Simulation summary

[DFT-HSE06] trilithium tantalate in No. 13, neutral lithium vacancy defect (Vac_Li) (site 4 of 6), 48-atom cell, from the pure elements (remark: doubtful: it includes the strain energy of another functional's geometry): formation energy E_f = 5.32 eV
[DFT-PBEsol] AuPt6Rh in No. 123, neutral platinum vacancy defect (Vac_Pt) (next to 8 Pt and 4 Rh), 32-atom cell, from the pure elements: formation energy E_f = 1.15 eV
[rSCAN] PbMgSSe in No. 187, neutral lead on the selenium site (Pb_Se), 32-atom cell, from the pure elements (remark: doubtful: it includes the strain energy of another functional's geometry): formation energy E_f = 3.47 eV
[AM05] Sc2IrNi3 in R-3m, neutral Ir vacancy, 24-atom cell, from the pure elements (remark: doubtful: it includes the strain energy of another functional's geometry): formation energy E_f = 3.24 eV
[DFT-r2SCAN] GaCu3Ca2 in No. 194, neutral calcium vacancy defect (Vac_Ca), 36-atom cell, from the pure elements: formation energy E_f = 1.13 eV
[r²SCAN+D3(BJ)] RhAg2Cl6 in No. 148, neutral chlorine vacancy defect (Vac_Cl), 36-atom cell, from the pure elements: formation energy E_f = 1.52 eV
[DFT-PBEsol] calcium carbonate in No. 2, neutral calcium vacancy defect (Vac_Ca), 30-atom cell, from the pure elements: formation energy E_f = 9.60 eV
[DFT-r2SCAN] SnPb3SSe3 in No. 38, neutral tin on the sulfur site (Sn_S), 32-atom cell, from the pure elements: formation energy E_f = 2.63 eV
[DFT-HSE06] AlCuTi in No. 187, neutral titanium vacancy defect (Vac_Ti), 36-atom cell, from the pure elements (remark: doubtful: it includes the strain energy of another functional's geometry): formation energy E_f = 2.80 eV
[SevenNet-0 (machine-learned potential)] ZnCa in No. 63, neutral interstitial hydrogen (H_i), 24-atom cell, Ca-rich (remark: doubtful: it relaxed to a cell whose proportions differ from the given one's by over 8%): formation energy E_f = -0.74 eV
[r²SCAN+SOC] AlInAg2Pd2Zr2 in No. 115, neutral aluminum on the indium site (Al_In), 32-atom cell, from the pure elements (remark: doubtful: it includes the strain energy of another functional's geometry): formation energy E_f = -0.11 eV
[DFT-r2SCAN] Al6CuTi7 in No. 10, neutral titanium vacancy defect (Vac_Ti) (site 2 of 4), 28-atom cell, from the pure elements: formation energy E_f = 2.04 eV
[MACE-MPA-0 (machine-learned potential)] Au13Pt2 in No. 2, neutral interstitial oxygen (O_i), 30-atom cell, Pt-rich: formation energy E_f = 0.69 eV
[DFT-r2SCAN] Ir3In7 in Im-3m, neutral Ir vacancy, 40-atom cell, Ir-rich (remark: doubtful): formation energy E_f = 0.65 eV
[DFT-r2SCAN] Na2NiO2 in Cmc21, neutral Ni vacancy, 30-atom cell, from the pure elements: formation energy E_f = 2.82 eV
[DFT-HSE06] InSr2 in No. 157, neutral indium interstitial (In_i), 27-atom cell, Sr-rich (remark: doubtful: it includes the strain energy of another functional's geometry): formation energy E_f = 0.12 eV
[DFT-HSE06] Nb2LiNaSe4 in No. 164, neutral niobium interstitial (Nb_i), 32-atom cell, from the pure elements (remark: doubtful: it includes the strain energy of another functional's geometry): formation energy E_f = 4.18 eV
[DFT-PBEsol] ScY2MgC in No. 123, neutral carbon vacancy defect (Vac_C), 30-atom cell, from the pure elements: formation energy E_f = 1.03 eV
[r²SCAN+rVV10] GaIn2TeSe2, neutral gallium vacancy defect (Vac_Ga) (next to 1 In and 3 Te) in a sheet, 36-atom cell, from the pure elements (remark: doubtful: it includes the strain energy of another functional's geometry): formation energy E_f = 2.31 eV
[DFT-PBEsol] Sn3Ge2SiN8 in Cm, neutral N vacancy (site 6 of 6), 28-atom cell, from the pure elements: formation energy E_f = 1.44 eV
[DFT-HSE06] SnGe4SSe4 in No. 8, neutral selenium interstitial (Se_i), 30-atom cell, from the pure elements (remark: doubtful: it includes the strain energy of another functional's geometry): formation energy E_f = 1.76 eV
[DFT-PBEsol] Ti3Zr2N5 in No. 71, neutral titanium vacancy defect (Vac_Ti) (site 1 of 2), 50-atom cell, from the pure elements: formation energy E_f = 2.96 eV
[r²SCAN+rVV10] SnCuPd2 in No. 123, neutral tin vacancy defect (Vac_Sn), 32-atom cell, from the pure elements: formation energy E_f = 1.85 eV
[DFT-HSE06] Ag8SeTe3 in P1, neutral Ag vacancy (next to 3 Ag, 1 Se and 3 Te), 24-atom cell, from the pure elements (remark: doubtful: it includes the strain energy of another functional's geometry): formation energy E_f = 0.67 eV